{"compound": "YPt6B2", "space_group": "P-31m", "method": "r2SCAN meta-GGA", "density of electronic states g(E) within roughly 0.4 eV on either side of the Fermi level [states/eV per atom]": 0.298}
{"compound": "hP12-WB2", "space_group": "P63/mmc", "system": "Bi substituting for W, 25% Bi", "method": "PBEsol+SOC", "density of electronic states g(E) within roughly 0.4 eV on either side of the Fermi level [states/eV per atom]": 0.248}
{"compound": "Au2In intermetallic", "system": "film, in (101) orientation,, ca. 9 Å thick, outermost indium exchanged for bismuth", "method": "optB88-vdW", "density of electronic states g(E) within roughly 0.2 eV on either side of the Fermi level [states/eV per atom]": 0.388}
{"compound": "La4Ni3O8", "space_group": "I4/mmm", "system": "W substituting for Ni (site 1 of 2), 1 in 6", "method": "r2SCAN meta-GGA", "cell length a [Å]": 4.000, "c-axis lattice parameter [Å]": 26.30, "average nearest-neighbor distance at the 4-coordinate dopant site [Å]": 1.989, "volume change per atom [%]": 3.512}
{"compound": "PtCu4Ni2 intermetallic", "space_group": "P-1", "method": "EAM (force field)", "speed of sound (shear waves, polycrystal) [km/s]": 2.406, "elastic Debye temperature θD [K]": 355.6}
{"compound": "InTeS2", "space_group": "R-3m", "system": "(10-10) surface, 6.5 Å film", "method": "HSE06 hybrid DFT", "remark": "doubtful: it includes the strain energy of another functional's geometry", "surface formation energy [J/m²]": 0.36}
{"compound": "RhPt2Bi4", "space_group": "C2/m", "system": "(001) surface, 18.2 Å film", "method": "HSE06 hybrid DFT", "calculated band gap [eV]": 0.00}
{"compound": "Ta4Au intermetallic", "system": "film, in (001) orientation,, t_film ≈ 11 Å, surface ∥ parent {110}_cubic, outermost Ta → Nb", "method": "mBEEF", "work function Φ [eV]": 4.55}
{"compound": "HfAu5Zn4 intermetallic", "space_group": "P4/mmm", "method": "r2SCAN meta-GGA", "average volume per atom [Å³ per atom]": 16.3}
{"compound": "Mn3FeSi4", "space_group": "R3", "system": "neutral Fe vacancy, 32-atom cell", "method": "HSE06 hybrid DFT", "density of electronic states g(E) within roughly 0.4 eV on either side of the Fermi level [states/eV per atom]": 0.298, "electron spin polarization in an energy window around EF [%]": -17.36, "net spin magnetisation per cell [Bohr magnetons]": 33.97, "maximum atom-resolved spin moment [Bohr magnetons]": 2.984}
{"compound": "Sc2Pt4AlSi3", "space_group": "P-4m2", "system": "neutral Sc interstitial, 40-atom cell, from the pure elements", "method": "r2SCAN+SOC", "ΔEf [eV]": 2.56}
{"compound": "Ag3CuAl3", "space_group": "I4mm", "system": "(110) surface, 8.4 Å film", "method": "HSE06 hybrid DFT", "remark": "doubtful: the k-mesh, or the interpolation on it, may be too coarse", "work function Φ [eV]": 4.41}